Simulation summary

With PBE+rVV10L, we obtain for the (010) face of Pd₂GeSi (#26) (18.5 Å thin film) a calculated band gap of 0.00 eV. With LDA (VWN), we obtain for MgAg₂Cd (#225) a calculated band gap of 0.00 eV. Calculations on Pb₃Si₂C (#119) with DFT-LDA yield a calculated band gap of 0.00 eV. With DFT (PBE), we obtain for TaNbN₂ (#25) a calculated band gap of 0.00 eV.